solid hydrogen peroxide (HO) (space group #92); rVV10 (remark: without LO-TO splitting); highest optical phonon frequency at Γ 3188 cm^-1
TiVPd2Si4 (space group #123); PET-OMat-S (machine-learned potential) (remark: without LO-TO splitting); highest optical phonon frequency at Γ 315 cm^-1
CsLiGeF6 (space group P312), -3% biaxial strain in the (0001) plane; r2SCAN meta-GGA (remark: without LO-TO splitting); highest optical phonon frequency at Γ 622 cm^-1
HfTi3Zr4N2 (space group Fmmm); HSE06 hybrid DFT (remark: without LO-TO splitting); highest optical phonon frequency at Γ 535 cm^-1
TaWMo4 (space group #65), -3% biaxial strain in the (010) plane; EAM (force field) (remark: without LO-TO splitting); highest optical phonon frequency at Γ 280 cm^-1
Mg2Rh3In (space group #65); PET-OMat-S (machine-learned potential) (remark: without LO-TO splitting); highest optical phonon frequency at Γ 293 cm^-1
VCoSi (space group #216); DFT (PBEsol) (remark: without LO-TO splitting); highest optical phonon frequency at Γ 373 cm^-1
MgLa2GeO6 (space group R-3), +1% uniaxial strain along [11-20]; r2SCAN meta-GGA (remark: without LO-TO splitting); highest optical phonon frequency at Γ 719 cm^-1
K2Na2MgZn3P4 (space group Fmm2), +1% uniaxial strain along [100]; DFT (PBEsol) (remark: without LO-TO splitting); highest optical phonon frequency at Γ 337 cm^-1
Ta2Cu (space group I4/mmm), on the lattice of Ta2Pt; HSE06 hybrid DFT (remark: without LO-TO splitting); highest optical phonon frequency at Γ 184 cm^-1
PdAuNiSn2 (space group #156); PET-OMat-S (machine-learned potential) (remark: without LO-TO splitting); highest optical phonon frequency at Γ 198 cm^-1
Cd8S5Te3 (space group P3m1); PET-MAD-S 1.6 (machine-learned potential) (remark: without LO-TO splitting); highest optical phonon frequency at Γ 290 cm^-1